First-principles data

DFT (PBE) gives a phosphorus-on-carbon substitution in tetragonal LaB2C2 (space group P4/mbm) (25% P) a density of states within about 0.4 eV of the Fermi level of 0.225 states/eV per atom.
DFT (PBE) predicts that rhombohedral K4NaCl5(11-20) surface (space group R-3m) (4.4 Å film) has a surface energy of 0.2 J/m².
PET-MAD-S 1.6 (machine-learned potential) predicts that the (110) surface of Li4NH (space group I41/a) (3.4 Å film) has a surface energy of 0.8 J/m².
SevenNet-l3i5 (machine-learned potential) predicts that the (010) surface of Cu2InAlO4 (space group C2/m) (6.2 Å film) has a surface energy of 0.7 J/m².